Simulation summary

Compound; Space group; Theory; Average volume per atom [Å3/atom]
HgP2; Cm; PET-OMat-S (machine-learned potential); 24.9
Ni2PtAgCu4; Pmm2; PBEsol; 12.2